Simulation summary

Boltzmann equation in r2SCAN gives SrZrGe2O7 (C2) (temperature: 300) a directionally averaged lattice contribution to the thermal conductivity at 300 K (DFT, r2SCAN) of 2.47 W/mK, a 300 K lattice thermal conductivity (LTC) in the lowest-κ direction from r2SCAN Boltzmann transport calculations of 1.82 W/mK, a ratio of κL in the most conductive direction to that in the least conductive at 300 K (Boltzmann transport, r²SCAN) of 1.71, a r2SCAN Boltzmann-equation mean phonon linewidth relative to frequency at 300 K of 3.36 % and a wave-like tunneling fraction of the lattice thermal conductivity at 300 K from the Boltzmann transport equation with r2SCAN of 15.85 %. Boltzmann equation in r2SCAN predicts that MgTiN2 (P2/c) (temperature: 300) has a directionally averaged lattice contribution to the thermal conductivity at 300 K (DFT, r2SCAN) of 5.56 W/mK, a 300 K lattice thermal conductivity (LTC) in the lowest-κ direction from r2SCAN Boltzmann transport calculations of 3.85 W/mK, a ratio of κL in the most conductive direction to that in the least conductive at 300 K (Boltzmann transport, r²SCAN) of 1.80, a r2SCAN Boltzmann-equation mean phonon linewidth relative to frequency at 300 K of 5.60 % and a wave-like tunneling fraction of the lattice thermal conductivity at 300 K from the Boltzmann transport equation with r2SCAN of 13.05 %. Boltzmann equation in r2SCAN gives CdZn4Se4S (I-4) (temperature: 300) a directionally averaged lattice contribution to the thermal conductivity at 300 K (DFT, r2SCAN) of 7.7 W/mK, a 300 K lattice thermal conductivity (LTC) in the lowest-κ direction from r2SCAN Boltzmann transport calculations of 7.37 W/mK, a ratio of κL in the most conductive direction to that in the least conductive at 300 K (Boltzmann transport, r²SCAN) of 1.07, a r2SCAN Boltzmann-equation mean phonon linewidth relative to frequency at 300 K of 1.42 % and a wave-like tunneling fraction of the lattice thermal conductivity at 300 K from the Boltzmann transport equation with r2SCAN of 1.67 %. Boltzmann equation in r2SCAN predicts that orthorhombic AgCdAlTe3 (C222_1) (temperature: 300) has a directionally averaged lattice contribution to the thermal conductivity at 300 K (DFT, r2SCAN) of 1.8 W/mK, a 300 K lattice thermal conductivity (LTC) in the lowest-κ direction from r2SCAN Boltzmann transport calculations of 1.55 W/mK, a ratio of κL in the most conductive direction to that in the least conductive at 300 K (Boltzmann transport, r²SCAN) of 1.36, a r2SCAN Boltzmann-equation mean phonon linewidth relative to frequency at 300 K of 2.70 % and a wave-like tunneling fraction of the lattice thermal conductivity at 300 K from the Boltzmann transport equation with r2SCAN of 5.27 %. Boltzmann equation in r2SCAN predicts that hexagonal SrSb4O11 (P6_322) (temperature: 300) has a directionally averaged lattice contribution to the thermal conductivity at 300 K (DFT, r2SCAN) of 8.23 W/mK, a 300 K lattice thermal conductivity (LTC) in the lowest-κ direction from r2SCAN Boltzmann transport calculations of 6.82 W/mK, a ratio of κL in the most conductive direction to that in the least conductive at 300 K (Boltzmann transport, r²SCAN) of 1.62, a r2SCAN Boltzmann-equation mean phonon linewidth relative to frequency at 300 K of 1.46 % and a wave-like tunneling fraction of the lattice thermal conductivity at 300 K from the Boltzmann transport equation with r2SCAN of 5.69 %. Boltzmann equation in r2SCAN gives cubic Ti(CO3)2 (titanium(IV) carbonate) (Pa-3) (temperature: 300) a directionally averaged lattice contribution to the thermal conductivity at 300 K (DFT, r2SCAN) of 1.38 W/mK, a 300 K lattice thermal conductivity (LTC) in the lowest-κ direction from r2SCAN Boltzmann transport calculations of 1.38 W/mK, a ratio of κL in the most conductive direction to that in the least conductive at 300 K (Boltzmann transport, r²SCAN) of 1.00, a r2SCAN Boltzmann-equation mean phonon linewidth relative to frequency at 300 K of 6.40 % and a wave-like tunneling fraction of the lattice thermal conductivity at 300 K from the Boltzmann transport equation with r2SCAN of 45.29 %. Boltzmann equation in r2SCAN predicts that monoclinic Er2GaTe (C2/m) (temperature: 300) (remark: without scattering by electrons; metallic, and in good metals electrons carry most of the heat; the lattice part leaves out scattering by electrons, so may be too high) has a directionally averaged lattice contribution to the thermal conductivity at 300 K (DFT, r2SCAN) of 1.4 W/mK, a 300 K lattice thermal conductivity (LTC) in the lowest-κ direction from r2SCAN Boltzmann transport calculations of 1.04 W/mK and a ratio of κL in the most conductive direction to that in the least conductive at 300 K (Boltzmann transport, r²SCAN) of 1.68. Boltzmann equation in r2SCAN gives Cu4TiTe4 (P-43m) (temperature: 300) a directionally averaged lattice contribution to the thermal conductivity at 300 K (DFT, r2SCAN) of 5.1 W/mK, a 300 K lattice thermal conductivity (LTC) in the lowest-κ direction from r2SCAN Boltzmann transport calculations of 5.05 W/mK, a ratio of κL in the most conductive direction to that in the least conductive at 300 K (Boltzmann transport, r²SCAN) of 1.00, a r2SCAN Boltzmann-equation mean phonon linewidth relative to frequency at 300 K of 1.70 % and a wave-like tunneling fraction of the lattice thermal conductivity at 300 K from the Boltzmann transport equation with r2SCAN of 1.92 %. Boltzmann equation in r2SCAN gives cadmium thiogallate (CdGa2S4) (temperature: 300) a directionally averaged lattice contribution to the thermal conductivity at 300 K (DFT, r2SCAN) of 7.46 W/mK, a 300 K lattice thermal conductivity (LTC) in the lowest-κ direction from r2SCAN Boltzmann transport calculations of 7.39 W/mK, a ratio of κL in the most conductive direction to that in the least conductive at 300 K (Boltzmann transport, r²SCAN) of 1.03, a r2SCAN Boltzmann-equation mean phonon linewidth relative to frequency at 300 K of 1.03 % and a wave-like tunneling fraction of the lattice thermal conductivity at 300 K from the Boltzmann transport equation with r2SCAN of 0.82 %. Boltzmann equation in r2SCAN gives BiTiNbO6 (Pna21) (temperature: 300) a directionally averaged lattice contribution to the thermal conductivity at 300 K (DFT, r2SCAN) of 1.85 W/mK, a 300 K lattice thermal conductivity (LTC) in the lowest-κ direction from r2SCAN Boltzmann transport calculations of 1.40 W/mK, a ratio of κL in the most conductive direction to that in the least conductive at 300 K (Boltzmann transport, r²SCAN) of 1.89, a r2SCAN Boltzmann-equation mean phonon linewidth relative to frequency at 300 K of 5.85 % and a wave-like tunneling fraction of the lattice thermal conductivity at 300 K from the Boltzmann transport equation with r2SCAN of 53.51 %. Boltzmann equation in r2SCAN predicts that Cu2CdSiSe4 (I-42m) (temperature: 300) has a directionally averaged lattice contribution to the thermal conductivity at 300 K (DFT, r2SCAN) of 3.4 W/mK, a 300 K lattice thermal conductivity (LTC) in the lowest-κ direction from r2SCAN Boltzmann transport calculations of 3.03 W/mK, a ratio of κL in the most conductive direction to that in the least conductive at 300 K (Boltzmann transport, r²SCAN) of 1.18, a r2SCAN Boltzmann-equation mean phonon linewidth relative to frequency at 300 K of 3.68 % and a wave-like tunneling fraction of the lattice thermal conductivity at 300 K from the Boltzmann transport equation with r2SCAN of 3.37 %. Boltzmann equation in r2SCAN gives monoclinic copper germanium sulphide (Cc) (temperature: 300) a directionally averaged lattice contribution to the thermal conductivity at 300 K (DFT, r2SCAN) of 6.01 W/mK, a 300 K lattice thermal conductivity (LTC) in the lowest-κ direction from r2SCAN Boltzmann transport calculations of 5.77 W/mK, a ratio of κL in the most conductive direction to that in the least conductive at 300 K (Boltzmann transport, r²SCAN) of 1.10 and a r2SCAN Boltzmann-equation mean phonon linewidth relative to frequency at 300 K of 3.45 %. Experimentally, it has a thermal conductivity of 1.2 W/(m K) (polycrystal, 298 K). Boltzmann equation in r2SCAN predicts that monoclinic MgSnAsP (Cc) (temperature: 300) has a directionally averaged lattice contribution to the thermal conductivity at 300 K (DFT, r2SCAN) of 13.8 W/mK, a 300 K lattice thermal conductivity (LTC) in the lowest-κ direction from r2SCAN Boltzmann transport calculations of 12.55 W/mK, a ratio of κL in the most conductive direction to that in the least conductive at 300 K (Boltzmann transport, r²SCAN) of 1.26, a r2SCAN Boltzmann-equation mean phonon linewidth relative to frequency at 300 K of 0.83 % and a wave-like tunneling fraction of the lattice thermal conductivity at 300 K from the Boltzmann transport equation with r2SCAN of 0.51 %. Boltzmann equation in r2SCAN gives tetragonal Cd4ZnTe5 (I-4) (temperature: 300) a directionally averaged lattice contribution to the thermal conductivity at 300 K (DFT, r2SCAN) of 4.51 W/mK, a 300 K lattice thermal conductivity (LTC) in the lowest-κ direction from r2SCAN Boltzmann transport calculations of 4.22 W/mK, a ratio of κL in the most conductive direction to that in the least conductive at 300 K (Boltzmann transport, r²SCAN) of 1.10, a r2SCAN Boltzmann-equation mean phonon linewidth relative to frequency at 300 K of 1.96 % and a wave-like tunneling fraction of the lattice thermal conductivity at 300 K from the Boltzmann transport equation with r2SCAN of 2.54 %. Boltzmann equation in r2SCAN gives tetragonal AgZnInTe3 (I-42d) (temperature: 300) a directionally averaged lattice contribution to the thermal conductivity at 300 K (DFT, r2SCAN) of 2.2 W/mK, a 300 K lattice thermal conductivity (LTC) in the lowest-κ direction from r2SCAN Boltzmann transport calculations of 1.94 W/mK, a ratio of κL in the most conductive direction to that in the least conductive at 300 K (Boltzmann transport, r²SCAN) of 1.23, a r2SCAN Boltzmann-equation mean phonon linewidth relative to frequency at 300 K of 2.52 % and a wave-like tunneling fraction of the lattice thermal conductivity at 300 K from the Boltzmann transport equation with r2SCAN of 6.29 %. Boltzmann equation in r2SCAN gives Sn5Te6 (C2/m) (temperature: 300) (remark: without scattering by electrons; metallic, and in good metals electrons carry most of the heat; the lattice part leaves out scattering by electrons, so may be too high) a directionally averaged lattice contribution to the thermal conductivity at 300 K (DFT, r2SCAN) of 1.11 W/mK, a 300 K lattice thermal conductivity (LTC) in the lowest-κ direction from r2SCAN Boltzmann transport calculations of 0.92 W/mK and a ratio of κL in the most conductive direction to that in the least conductive at 300 K (Boltzmann transport, r²SCAN) of 1.53.